DFT results

| Compound | Symmetry | System | Theory | Remark | Result |
|---|---|---|---|---|---|
| titanium monosilicide | Pnma | Ag at the Ti position, rich limits from the elemental reference phases or the onset of spontaneous vacancy formation, neglecting secondary compound phases | r²SCAN | not checked against measurements | solution energy (Ti-rich, Ag from bulk Ag) 3.60 eV; solution energy (Si-rich, Ag from bulk Ag) 1.99 eV |
| Ta<sub>2</sub>AlC | P6<sub>3</sub>/mmc | one N atom captured by the Ta monovacancy, N adjacent to 3 Al and 1 Ta, including the cost of creating the Ta vacancy, relative to gas-phase N<sub>2</sub> and pure tantalum | PBEsol on rescaled r2SCAN geometries | not checked against measurements; a site further from the vacancy may bind it more | solution energy (without zero-point energy) 2.81 eV; solution energy (with zero-point energy from r2SCAN) 2.85 eV |
| elemental silver | Fm-3m | C–vacancy complex, C with 6 neighboring Ag, incl. vacancy formation, μ_C from diamond | r2SCAN+rVV10 on rescaled r2SCAN geometries | not checked against measurements; a site further from the vacancy may bind it more | solution energy (without zero-point energy) 4.99 eV |
| hafnium monocarbide | Fm-3m | W at the Hf position, rich limits from the elemental reference phases or the onset of spontaneous vacancy formation, neglecting secondary compound phases | RPBE on r2SCAN geometries | not checked against measurements | solution energy (Hf-rich, W from bulk W) 0.99 eV; solution energy (C-rich, W from bulk W) -0.13 eV |
| dimolybdenum nitride | I4<sub>1</sub>/amd | Sb interstitial | RPBE on r2SCAN geometries | not checked against measurements; the host's order may not be its lowest; the perfect host can distort, which makes this less sure | solution energy (against bulk Sb) 6.86 eV |
| BSG dielectric containing four boron atoms per 15 silicon atoms (represented by Si<sub>30</sub>B<sub>8</sub>O<sub>72</sub>) | - | one NH3 molecule, at the minimum-energy site of one simulation cell, centre 2.13 Å from the closest atom of the guest-free glass, closest contact N···B = 1.66 Å | r2SCAN on r2SCAN+rVV10 geometries | not checked against measurements; the glass is a bond-switching model | solution energy (from the free gas, negative if bound) -0.83 eV |
| dipalladium silicide | P-62m | La at the Si position, most favorable crystallographically distinct site, rich conditions limited only by the pure elements or spontaneous vacancies, no other intermetallics or compounds included | optB86b-vdW on r2SCAN geometries | not checked against measurements | solution energy (Pd-rich, La from bulk La) -1.24 eV; solution energy (Si-rich, La from bulk La) 0.78 eV |
| NbN | P-6m2 | La on Nb's site | optB86b-vdW on r2SCAN geometries | not checked against measurements | solution energy (against bulk La and bulk Nb) 3.78 eV |
| ZrC | Fm-3m | interstitial O, most stable site, O takes a site of C and pushes that atom out, O next to 6 Zr and 1 C, host C displaced off the lattice sites, O taken from O2 gas | r2SCAN+rVV10 on rescaled r2SCAN geometries | not checked against measurements | solution energy (without zero-point energy) -1.37 eV; solution energy (with zero-point energy from r2SCAN) -1.36 eV |
| Zr<sub>2</sub>Al<sub>2</sub>O<sub>7</sub> in non-crystalline form | - | one N2 molecule, at the minimum-energy site of one simulation cell, centre 2.17 Å from the closest atom of the guest-free glass, closest contact N···Zr = 2.47 Å | r2SCAN+rVV10 | not checked against measurements; a learned potential made the glass; bonds of the glass change; for the intact gas, which may also react with the glass | solution energy (from the free gas, negative if bound) 1.08 eV; zero-point correction to the solution energy 0.08 eV |
| added Y atom in a-SiOCN (11% H) | - | charge state +2, E<sub>F</sub> at midgap, averaged over the lowest-energy site of each cell | HSE06 on r2SCAN geometries | not checked against measurements; the glass is a bond-switching model | solution energy (against a free Y atom) -3.96 eV |
| moly disilicide | I4/mmm | K at the Si position, rich limits from the elemental reference phases or the onset of spontaneous vacancy formation, neglecting secondary compound phases | PBEsol on r2SCAN geometries | not checked against measurements; may not be converged with the cell's size | solution energy (Mo-rich, K from bulk K) 5.66 eV; solution energy (Si-rich, K from bulk K) 6.56 eV |
| Ta<sub>5</sub>N<sub>6</sub> | P6<sub>3</sub>/mcm | Hf interstitial | RPBE on r2SCAN geometries | not checked against measurements; it pushes an atom of Ta off its site | solution energy (against bulk Hf) 0.20 eV |
| TiAlN<sub>2</sub> | I4<sub>1</sub>/amd | Ga interstitial, atomically ordered alloy | r²SCAN | not checked against measurements; a lower, disordered structure isn't counted | solution energy (against bulk Ga) 11.20 eV |
| amorphous Ti<sub>47</sub>N<sub>33</sub>O<sub>20</sub> with one added Y atom | - | inserted into the largest voids, then relaxed, average over sites | RPBE on r2SCAN geometries | not checked against measurements; a learned potential made the glass | solution energy (against bulk Y) -0.87 eV |
| Ni<sub>2</sub>Al<sub>3</sub> | P-3m1 | Be at the Ni position, rich limits from the elemental reference phases or the onset of spontaneous vacancy formation, neglecting secondary compound phases | r²SCAN | not checked against measurements | solution energy (Ni-rich, Be from bulk Be) 1.33 eV; solution energy (Al-rich, Be from bulk Be) -0.26 eV |